Relaxed structures from a DFT study of the asymmetric 44.4° grain boundary (1 -11 5)/(-1 -1 1) (Σ21) in fcc Al

They can include metastable forms and reference structures, such as a clean host or a free molecule. Learned potentials proposed many of the starting structures, and made any amorphous part.

A form of the boundary (Al186), relaxed in r2SCAN:
186
Lattice="9.7849 0 0.0045 2.4462 9.8863 -0.0101 1.391 0.2772 31.3998" pbc="T T T"
Al 1.223 4.943 0
Al 6.116 4.943 0
Al 4.487 8.575 0.326
Al 9.379 8.575 0.326
Al 5.295 2.319 0.662
Al 10.188 2.319 0.662
Al 3.668 5.953 0.987
Al 8.56 5.953 0.987
Al 6.929 9.587 1.319
Al 11.821 9.587 1.319
Al 2.849 3.32 1.658
Al 7.742 3.32 1.658
Al 6.113 6.963 1.981
Al 11.006 6.963 1.98
Al 2.028 0.702 2.318
Al 6.921 0.702 2.318
Al 5.295 4.336 2.636
Al 10.188 4.336 2.636
Al 3.668 7.978 2.957
Al 8.561 7.978 2.957
Al 4.476 1.704 3.308
Al 9.368 1.704 3.308
Al 2.849 5.336 3.613
Al 7.741 5.336 3.613
Al 6.104 8.985 3.962
Al 10.998 8.985 3.962
Al 2.025 2.699 4.305
Al 6.917 2.698 4.305
Al 5.297 6.367 4.632
Al 10.19 6.367 4.632
Al 1.211 0.143 4.993
Al 6.104 0.143 4.993
Al 4.493 3.727 5.25
Al 9.386 3.727 5.251
Al 2.885 7.365 5.537
Al 7.777 7.365 5.537
Al 3.673 1.106 5.968
Al 8.565 1.107 5.969
Al 1.991 4.673 6.22
Al 6.884 4.673 6.22
Al 5.244 8.457 6.631
Al 10.136 8.456 6.629
Al 1.219 2.064 7.248
Al 6.113 2.064 7.247
Al 4.43 5.72 7.326
Al 9.323 5.722 7.325
Al 2.822 9.314 7.609
Al 7.714 9.314 7.608
Al 3.644 3.162 7.762
Al 8.537 3.164 7.763
Al 6.834 6.723 7.935
Al 11.727 6.724 7.935
Al 10.113 9.3 9.447
Al 5.22 9.299 9.454
Al 5.258 3.699 9.845
Al 10.151 3.699 9.846
Al 5.154 0.903 9.853
Al 10.046 0.904 9.853
Al 2.808 5.039 9.883
Al 7.701 5.039 9.883
Al 2.684 2.171 9.985
Al 7.577 2.17 9.985
Al 5.188 6.512 10.004
Al 10.081 6.512 10.004
Al 2.807 7.976 10.063
Al 7.701 7.976 10.063
Al 1.907 0.78 12.204
Al 6.799 0.78 12.204
Al 4.379 2.25 12.208
Al 9.271 2.25 12.208
Al 1.928 3.649 12.238
Al 6.821 3.649 12.237
Al 4.378 5.053 12.231
Al 9.27 5.053 12.231
Al 6.784 9.331 12.216
Al 11.676 9.331 12.217
Al 6.837 6.47 12.256
Al 11.73 6.469 12.257
Al 4.401 7.903 12.276
Al 9.294 7.903 12.277
Al 3.552 0.832 14.536
Al 8.445 0.832 14.536
Al 6 2.234 14.527
Al 10.892 2.234 14.527
Al 3.558 3.65 14.536
Al 8.45 3.65 14.536
Al 6.005 5.065 14.548
Al 10.897 5.064 14.548
Al 3.566 6.477 14.549
Al 8.458 6.478 14.55
Al 3.55 9.307 14.547
Al 8.442 9.307 14.547
Al 6.014 7.892 14.561
Al 10.906 7.892 14.562
Al 2.73 2.235 16.838
Al 7.623 2.236 16.838
Al 5.179 3.65 16.85
Al 5.195 0.821 16.852
Al 10.087 0.821 16.853
Al 10.071 3.65 16.85
Al 2.739 5.063 16.852
Al 7.632 5.063 16.852
Al 5.186 6.478 16.864
Al 10.079 6.478 16.864
Al 2.745 7.894 16.873
Al 7.637 7.893 16.873
Al 5.192 9.295 16.863
Al 10.084 9.295 16.864
Al 4.343 2.225 19.123
Al 9.235 2.225 19.123
Al 1.907 3.658 19.142
Al 6.799 3.658 19.143
Al 1.961 0.797 19.182
Al 6.853 0.797 19.184
Al 4.366 5.075 19.168
Al 9.259 5.075 19.168
Al 6.816 6.478 19.163
Al 11.708 6.478 19.162
Al 4.366 7.877 19.191
Al 9.258 7.877 19.192
Al 6.837 9.347 19.196
Al 11.73 9.347 19.196
Al 5.935 2.152 21.337
Al 10.829 2.152 21.336
Al 3.556 3.615 21.395
Al 8.448 3.616 21.396
Al 6.06 7.958 21.414
Al 10.952 7.957 21.414
Al 5.936 5.089 21.516
Al 10.828 5.089 21.516
Al 3.591 9.224 21.546
Al 8.483 9.224 21.546
Al 3.486 6.429 21.553
Al 8.378 6.429 21.554
Al 8.416 0.829 21.945
Al 3.523 0.828 21.952
Al 1.91 3.404 23.464
Al 6.802 3.404 23.464
Al 5.1 6.964 23.637
Al 9.992 6.966 23.638
Al 5.923 0.814 23.791
Al 10.814 0.814 23.79
Al 4.314 4.406 24.074
Al 9.207 4.408 24.073
Al 7.524 8.064 24.152
Al 12.417 8.064 24.152
Al 3.5 1.672 24.77
Al 8.393 1.671 24.768
Al 6.753 5.455 25.18
Al 11.645 5.455 25.179
Al 5.072 9.021 25.43
Al 9.964 9.022 25.431
Al 5.86 2.763 25.862
Al 10.752 2.763 25.862
Al 4.251 6.401 26.149
Al 9.143 6.4 26.149
Al 7.533 9.984 26.407
Al 12.425 9.984 26.406
Al 3.447 3.761 26.767
Al 8.339 3.761 26.767
Al 6.72 7.429 27.094
Al 11.612 7.429 27.095
Al 2.639 1.143 27.437
Al 7.532 1.143 27.437
Al 5.895 4.791 27.787
Al 10.788 4.792 27.787
Al 4.269 8.424 28.091
Al 9.161 8.423 28.091
Al 5.075 2.15 28.443
Al 9.968 2.15 28.443
Al 3.449 5.792 28.764
Al 8.342 5.792 28.764
Al 6.716 9.425 29.081
Al 11.608 9.426 29.081
Al 2.631 3.164 29.419
Al 7.523 3.165 29.419
Al 5.895 6.808 29.742
Al 10.787 6.808 29.742
Al 1.815 0.541 30.08
Al 6.708 0.541 30.08
Al 5.077 4.175 30.413
Al 9.969 4.175 30.413
Al 3.449 7.808 30.738
Al 8.341 7.809 30.738
Al 4.257 1.552 31.074
Al 9.15 1.552 31.073
